Computed values

Within DFT (PBE), a (101) film of LiMgN (about 12 Å thick, with K for the outermost Li) is found to have an ionization energy of 1.40 eV.